{"formula": "silicon (space group Fd-3m) substitutionally doped with antimony to 7.7×10²⁰ atoms/cm³ (1.56 atomic percent)", "case": "periodically repeated neutral dopants, lattice constants fixed at the undoped r2SCAN values, no SOC", "xc": "HSE06 on r²SCAN geometries", "remark": "not checked against measurements", "Fermi level above the conduction band edge (undoped host with as many electrons in jellium) [eV]": 0.245}
{"formula": "Al2O3", "case": "recoil event initiated on the aluminum sublattice, corundum-type, 6-fold O coordination, 190-atom cell, T = 0 K, launched along [0.05 0.95 -1 -0.04] at 38° to the vector to a bonded neighbor, aimed to pass 0.8 Å from the O atom 4.3 Å ahead", "xc": "r²SCAN molecular dynamics", "remark": "not checked against measurements", "energy stored in the relaxed damage (after a recoil of 17.2 eV) [eV]": 6.00}
{"formula": "Ca-substituted polar orthorhombic ZrO2 with Ca on 9.38% of cation sites and 4.69% of the O sites vacant to compensate it", "case": "0 GPa, Zr29Ca3O61 quasirandom supercell, single configuration, single domain, 1-axis on the long axis, 3-axis on the polarization vector as defined from cubic fluorite", "xc": "DFT-LDA", "remark": "not checked against measurements; the polar phase is strongly distorted", "piezoelectric constant e31 [C/m²]": 0.13, "piezoelectric constant e32 [C/m²]": -0.77, "piezoelectric constant e15 [C/m²]": 0.26, "piezoelectric constant e24 [C/m²]": 0.89}
{"formula": "gaseous WO2H2", "case": "name: dihydridodioxotungsten", "xc": "B2GP-PLYP-D3(BJ)//ωB97X-D3(BJ)", "remark": "not checked against measurements", "adiabatic ionization energy [eV]": 11.95, "vertical electron affinity [eV]": 1.41, "adiabatic electron affinity [eV]": 1.81, "anion vertical detachment energy [eV]": 2.35}
{"formula": "[Pd(C2O4)(H2O)2] in water", "case": "square planar, singlet, ligand bound by 2 carboxyl O; ligand, in any protonation state: oxalate", "xc": "B3LYP-D4/C-PCM with no outer waters", "highest harmonic wavenumber [cm-1]": 3783}
{"formula": "ionizing collision of an electron with a free BCl(OH2) molecule producing B(OH2) + Cl⁺ + 2e", "xc": "CCSD(T)//ωB97X-D3(BJ)", "remark": "not checked against measurements", "thermochemical threshold energy at 0 K [eV]": 18.06}
{"formula": "rutile TiO2 with 1 Mg for Ti and 2 Ta for Ti in 16 formula units", "case": "lowest arrangement found, stress-free, space group Cm, the ideal rutile cell's axes a ≤ b", "xc": "GGA-PBEsol", "remark": "not checked against measurements; the rutile cell can't hold a distortion that may lower it", "lattice constant a [Å]": 4.622, "lattice constant b [Å]": 4.622, "lattice constant c [Å]": 2.964, "volume per formula unit [Å³]": 31.65, "largest deviation of a cell angle from 90° [degrees]": 0.1}
{"formula": "gas-phase formation of Hf(CH3)F3 and Al(CH3)2F from HfF4 and Al(CH3)3 via ligand exchange", "xc": "CCSD(T)//ωB97X-D3(BJ)", "remark": "not checked against measurements", "reaction enthalpy at 298 K [kJ/mol]": 8.8}
{"formula": "Si", "case": "V_Si-Sb_Si, spin-1/2 defect with charge -2 in a roughly D_3d configuration", "xc": "r²SCAN on HSE06 geometries", "remark": "probably depends on the cell's size; sensitive to the k-mesh", "net spin on all the Sb atoms [electrons]": 0.06, "net spin on all the Si atoms [electrons]": 0.94}
{"formula": "glassy InGaZnO4", "case": "Ga atom (bonded to 4 O; to 5 O without the defect; 3.60 Å from the defect) at interstitial H (charge -1; as a hydroxyl; nearest metals Ga at 2.4 Å, Ga at 2.6 Å, Zn at 2.9 Å, In at 2.9 Å and Zn at 3.0 Å)", "xc": "LAK on r²SCAN geometries", "remark": "such values missed their lab check; a learned potential made the glass; it may ionize in a larger cell; metals trap two of the electrons, and in HSE06 such forms are almost never as stable as charge +1; includes a lasting rearrangement of the glass", "quadrupole coupling C_Q of ⁷¹Ga [MHz]": -12.6}
{"formula": "the gas-phase reaction MoOF4 + HOSiH2OSiH2OH → Mo(OSiH2OSiH2OH)(OH)F4", "case": "second reactant: a molecular model of a pair of neighbouring silanols; surface modeled: silica", "xc": "ωB97M-V//ωB97X-D3(BJ) (ωB97X-V for some structures)", "remark": "not checked against measurements; a proton relay through the neighboring OH wasn't searched, and can be far lower", "activation enthalpy at 298 K (from separated reactants, singlet path) [kJ/mol]": 83.5}
{"formula": "SiO2 (amorphous, ordinary density, from bond switching)", "case": "reaction Si-O + HF → Si-F + H-O of one molecule with one Si-O bond, one bond selected for low E_TS, r = 1.64 Å, CN(attacked Si) = 4 O, CN(leaving O) = 2 Si, θ(Si–O–Si) = 129°", "xc": "transition-state theory on r²SCAN+rVV10", "remark": "not checked against measurements; the glass is a bond-switching model; the highest of 2 saddles; no tunnelling or back reaction", "log10 of the prefactor in s⁻¹ (including the zero-point term, 25 °C)": 13.3, "log10 of the rate constant in s⁻¹ (once the molecule is beside the bond, 400 °C)": 5.7, "log10 of the rate per bond in s⁻¹ (in equilibrium with the gas at 1 bar, 400 °C)": 3.2, "log10 of the prefactor in s⁻¹ (including the zero-point term, 400 °C)": 12.5, "log10 of the rate constant in s⁻¹ (once the molecule is beside the bond, 900 °C)": 8.3, "log10 of the rate per bond in s⁻¹ (in equilibrium with the gas at 1 bar, 900 °C)": 4.2}
{"formula": "gas-phase dissociative electron attachment e⁻ + SiF2(NHtBu) → SiF2 + NHtBu⁻", "xc": "ωB97M-V//ωB97X-D3(BJ)", "remark": "not checked against measurements", "thermochemical threshold energy at 0 K [eV]": 1.42}
{"formula": "HfO2(-111) (monoclinic, hydroxylated, 2.3 terminal OH nm⁻² + 2.3 bridging OH nm⁻²)", "case": "F atom (bonded to C, and to Hf of the surface) of intact adsorbed hexafluoroacetylacetone (enol), surface coverage 0.76 nm⁻²", "xc": "r²SCAN on r²SCAN+rVV10 geometries", "remark": "at best metastable, as a reacted form is lower; a bond of the surface opens", "Bader charge of F (ground state) [e]": -0.68, "Bader charge of F (with the core hole, counting its charge) [e]": 0.03, "adsorbate's gain of Bader electrons with the core hole (which overstates the charge transfer)": 0.12}
{"formula": "cubic PdAl", "sg": "P213, No. 198", "case": "Al randomly substituted for Pd, concentration 12% on the palladium sublattice, 6.2 per 100 sites overall", "xc": "GGA-PBEsol", "shortest distance from Pd to the nearest Pd [Å]": 2.88, "shortest distance from Pd to the nearest Al [Å]": 2.46, "shortest distance from Al to the nearest Al [Å]": 2.60}
{"formula": "amorphous multicomponent oxide with In, Ga and Zn cations in a mole ratio of 2:3:1", "case": "In atom (bonded to 5 O; 3.97 Å from the defect) at an O vacancy holding one H (charge +1; as H on metal; the missing O was bonded to 2 In, 1 Ga and 1 Zn; nearest metals Ga at 1.8 Å, In at 2.1 Å, Zn at 2.5 Å, In at 2.5 Å and In at 3.6 Å)", "xc": "r2SCAN meta-GGA", "remark": "such values missed their lab check, which had only other elements; a learned potential made the glass", "quadrupole coupling C_Q of ¹¹⁵In [MHz]": 189, "field-gradient asymmetry η": 0.40}